## vanadium diarsenide (C2/m)
r²SCAN results
bulk modulus K: 130 GPa

## Cu3Au-type Zr<sub>3</sub>In
r²SCAN results
bulk modulus K: 100 GPa

## half-Heusler CuCdSb
GGA-PBEsol results
bulk modulus K: 81 GPa

## YNb4S8 (P63/mmc)
r²SCAN results
bulk modulus K: 76 GPa

## GaHf<sub>6</sub>N<sub>3</sub> (P2<sub>1</sub>/m)
r²SCAN results
bulk modulus K: 172 GPa

## KHg<sub>4</sub>Ga<sub>5</sub>Se<sub>6</sub>S<sub>6</sub> (P1)
r²SCAN results
bulk modulus K: 33 GPa

## Cs3KRa4Bi4Te4O24 (P-42m)
GGA-PBEsol results
bulk modulus K: 113 GPa

## CdSnO2(OH)2 (Cm)
r²SCAN results
bulk modulus K: 81 GPa

## ordered K<sub>2</sub>W<sub>1.5</sub>Mo<sub>1.5</sub>O<sub>10</sub> (P2<sub>1</sub>)
r2SCAN+U+rVV10 results
bulk modulus K: 36 GPa

## wurtsalt ZnZrN<sub>2</sub>
r²SCAN results
bulk modulus K: 193 GPa

## ordered PtIn<sub>0.5</sub>Ga<sub>0.5</sub> (P-6m2)
r²SCAN results
bulk modulus K: 141 GPa

## Sc<sub>2</sub>HfPd<sub>2</sub>Sn (I4<sub>1</sub>/amd)
r²SCAN results
bulk modulus K: 117 GPa

## RbRhGe (P4/nmm)
r²SCAN results
bulk modulus K: 12 GPa

## Mg14Rh6IrCu21 (P1)
r²SCAN results
bulk modulus K: 119 GPa

## PrNiSiN (P4/nmm)
r²SCAN results
bulk modulus K: 154 GPa

## Sr2Bi3FeO12 (C2/m)
r²SCAN results
bulk modulus K: 88 GPa

## Ta<sub>5</sub>Os<sub>8</sub>Ir<sub>27</sub> (P-6m2)
r²SCAN results
bulk modulus K: 367 GPa

## Gd<sub>4</sub>TiO<sub>4</sub>Se<sub>4</sub> (C2/m)
r²SCAN results
bulk modulus K: 78 GPa

## Y10Ir3Pd27 (I4/m)
r²SCAN results
bulk modulus K: 144 GPa

## ZrSnGe (Cmcm)
r²SCAN results
bulk modulus K: 104 GPa

## Li<sub>4</sub>Mn<sub>2</sub>V<sub>3</sub>Sb<sub>3</sub>O<sub>16</sub> (Cm)
r2SCAN+U results
bulk modulus K: 117 GPa

## Y<sub>7</sub>Cu<sub>16</sub>WO<sub>32</sub> (P1)
r2SCAN+U results
bulk modulus K: 179 GPa

## Na3LiNiSn4O12 (P2/m)
r²SCAN results
bulk modulus K: 71 GPa

## MgPtBi (F-43m)
r2SCAN+rVV10 results
bulk modulus K: 96 GPa

## NaSiBO<sub>4</sub> (Cc)
r²SCAN results
bulk modulus K: 92 GPa

## Cs<sub>2</sub>Cd<sub>2</sub>AsI<sub>3</sub> (P-4m2)
r2SCAN+rVV10 results
bulk modulus K: 22 GPa

## Er<sub>4</sub>Mg<sub>3</sub>Si<sub>2</sub> (Cmmm)
r²SCAN results
bulk modulus K: 59 GPa

## barium orthoplumbate (Pbam)
GGA-PBEsol results
bulk modulus K: 90 GPa

## NaPbNi<sub>2</sub>Te<sub>2</sub> (P6<sub>3</sub>/mmc)
r²SCAN results
bulk modulus K: 51 GPa

## Co<sub>5</sub>Au<sub>2</sub>Al<sub>6</sub> (R-3m)
r²SCAN results
bulk modulus K: 159 GPa

## LiTlBa2Mg4W2O8(PO4)4 (C2)
r²SCAN results
bulk modulus K: 77 GPa

## CsLaIr4Ge2Si2 (P4/mmm)
r²SCAN results
bulk modulus K: 71 GPa